- Cu3Pt [Cmmm, orthorhombic]: r2SCAN transverse speed of sound in a polycrystal 2.249 km/s, elastic Debye temperature 323.0 K
- Hg2Mg2NiRh [C2, monoclinic]: PET-OMat-S (machine-learned potential) transverse speed of sound in a polycrystal 2.130 km/s, elastic Debye temperature 260.5 K
- Ca2GeO8SiSr2 [C2, monoclinic]: rigid-ion Morse (force field) transverse speed of sound in a polycrystal 2.832 km/s, elastic Debye temperature 385.2 K
- AlGaLu2N4 [C2/m, monoclinic]: PBEsol transverse speed of sound in a polycrystal 3.231 km/s, elastic Debye temperature 482.9 K
- Co2MgMn [P4/mmm, tetragonal]: HSE03 (remark: doubtful: it relaxed to a cell whose proportions differ from the given one's by over 8%) transverse speed of sound in a polycrystal 2.997 km/s, elastic Debye temperature 396.5 K
- CrCu2Pd [P4/mmm, tetragonal]: HSE06 transverse speed of sound in a polycrystal 2.372 km/s, elastic Debye temperature 330.1 K
- Fe3Pt6MnNi2 [C2/m]: MACE-MPA-0 (machine-learned potential) (remark: not the ground state) transverse speed of sound in a polycrystal 2.300 km/s, elastic Debye temperature 318.4 K
- H6INa [R-3m, rhombohedral]: HSE06 transverse speed of sound in a polycrystal 1.270 km/s, elastic Debye temperature 159.9 K
- NTiZr2 [Immm, orthorhombic]: PBEsol transverse speed of sound in a polycrystal 3.383 km/s, elastic Debye temperature 442.0 K
- Ba6In2ON [Fm-3m]: PBEsol transverse speed of sound in a polycrystal 1.763 km/s, elastic Debye temperature 183.6 K
- EuLaPo2 [P4/mmm, tetragonal]: HSE06 transverse speed of sound in a polycrystal 1.678 km/s, elastic Debye temperature 167.0 K
- Hg2MgS2Te2Zn [Fmm2, orthorhombic]: PBEsol transverse speed of sound in a polycrystal 1.608 km/s, elastic Debye temperature 178.8 K
- AgHg2InTe2Se2 [Fmm2]: PET-MAD-S 1.6 (machine-learned potential) transverse speed of sound in a polycrystal 1.319 km/s, elastic Debye temperature 139.9 K
- In2NiPd [P4/mmm, tetragonal]: PET-OMAD-S (machine-learned potential) transverse speed of sound in a polycrystal 1.892 km/s, elastic Debye temperature 251.2 K
- NiRh2 [Immm, orthorhombic]: PBEsol transverse speed of sound in a polycrystal 3.353 km/s, elastic Debye temperature 479.7 K
- AuBr2I2K5 [Cm, monoclinic]: PET-OMAD-S (machine-learned potential) transverse speed of sound in a polycrystal 1.351 km/s, elastic Debye temperature 133.1 K